Compound  Symmetry  Case  Method  Remark  Result
cubic Y2O3  Ia-3  Hf on Y's site next to N on O's site, charge -1, spin 1/2, on the Y site with 6 O at a mean 2.28 Å, about C1 symmetry, nucleus: N with 1 Hf at 2.03 Å and 3 Y at 2.31 to 2.34 Å, part of the defect, 5.4 Å from the atom with the most spin  HSE06  -  isotropic ¹⁴N hfcc 0.16 MHz; axial part b of the ¹⁴N hyperfine interaction (A∥ = a_iso + 2b) 0.03 MHz; net spin within the atom's Voronoi cell 0.000 electrons
Be-substituted InAlP2 (P-4m2, 3.12% of Al atoms replaced, dopant density 3.4×10²⁰ cm⁻³)  -  ordered alloy supercell, periodic charge-neutral doping, pristine r2SCAN lattice constants, SOC not included  TASK on r2SCAN geometries  the same calculation in HSE06 missed its lab check  optical effective mass of the undoped host at the same hole concentration in the rigid-band approximation 0.580 m_e; unscreened Drude plasma frequency of the pure host with equivalent rigid-band hole doping 0.899 eV
Al(C2H5)Cl2 adsorbate on D0₂₃-type ZrAl3(110), Al termination  -  -  RPBE//rev-vdW-DF2  the same calculation in rev-vdW-DF2 missed its lab check on binding energies  Gibbs free energy change on adsorption (harmonic) at 200 °C and 10 Pa 0.31 eV; Gibbs free energy change on adsorption (harmonic) at 300 °C and 10 Pa 0.59 eV; Gibbs free energy change on adsorption (harmonic) at 400 °C and 10 Pa 0.86 eV
extra Sc atom in amorphous sp²-bonded BN  -  mean of per-cell minimum-energy sites  r2SCAN  not checked against measurements; the glass is a bond-switching model; the guest binds to a flaw of the glass in some cells; an electronic state is unsure; charge or spin leaves the guest in some cells; inside a band  trap level Et − Ev (+2/+1) -0.02 eV